Computed values

Calculations on the reaction Co(CO)3(NO) → Co(CO)2(NO)* + CO (neutral ligand's displacement) on OH-terminated α-Al2O3(0001) with a bridging-OH coverage of 15.3 per nm² (lateral cell area of 1.37 nm²) with r2SCAN+rVV10 yield a length of the newly formed Co-O bond in the product of 2.09 Å.